Calculations on Nb3WO8 (Pm-3m) with DFT-LDA yield a density of states within about 0.4 eV of the Fermi level of 1.076 states/eV per atom.
Calculations on ZrTi3Te8 (#166) (-1.5% [1-100] uniaxial strain, lateral dimensions fixed) with OFR2 yield a density of states within about 0.4 eV of the Fermi level of 0.427 states/eV per atom.
With r2SCAN meta-GGA, we obtain for Ta2W2Ru (P-1) a density of states within about 0.4 eV of the Fermi level of 0.696 states/eV per atom.
Calculations on Ir2Pd3 (#12) with HSE06 hybrid DFT yield a density of states within about 0.4 eV of the Fermi level of 0.876 states/eV per atom.
With HISS, we obtain for Y6BiO12 (R-3) (-0.8% uniaxial strain along [0001]) a density of states within about 0.4 eV of the Fermi level of 0.438 states/eV per atom, an energy relative to the unstrained cell of 0.634 meV/atom and a uniaxial stress, positive in tension of -1.884 GPa.
Calculations on LuScZnIn (#139) with r2SCAN meta-GGA yield a density of states within about 0.4 eV of the Fermi level of 0.585 states/eV per atom, a highest zone-centre vibration of the computed cell of 207.7 cm⁻¹ and an energy of mixing from Sc2ZnIn and Lu2ZnIn in the P4/mmm structure of 5.796 meV/atom.
Calculations on Ti2CoS3 (P6322) with WC (remark: not the ground state) yield a density of states within about 0.4 eV of the Fermi level of 1.006 states/eV per atom, a spin polarisation near the Fermi level of -10.31 % and a largest spin moment on one atom of 1.620 μB.
With rev-vdW-DF2, we obtain for BaCa3Ag4Sn4 (C2) a density of states within about 0.4 eV of the Fermi level of 0.336 states/eV per atom.
Calculations on LaYCu2In6 (#38) with r²SCAN+SOC yield a density of states within about 0.4 eV of the Fermi level of 0.284 states/eV per atom.
With r2SCAN meta-GGA, we obtain for Nb2SeS (#25) a density of states within about 0.4 eV of the Fermi level of 0.578 states/eV per atom, a highest zone-centre vibration of the computed cell of 368.9 cm⁻¹ and an energy of mixing from NbS and NbSe in the P-6m2 structure of -12.62 meV/atom.
With DFT (PBEsol), we obtain for YScTe (#129) a density of states within about 0.4 eV of the Fermi level of 0.843 states/eV per atom.
Calculations on HfRu2Ga (#71) with BEEF-vdW yield a density of states within about 0.4 eV of the Fermi level of 0.894 states/eV per atom.